DFT results

[DFT-LDA] PtRh2 [Cmcm] (remark: doubtful: it includes the strain energy of another functional's geometry): E_f = 0.07 eV/atom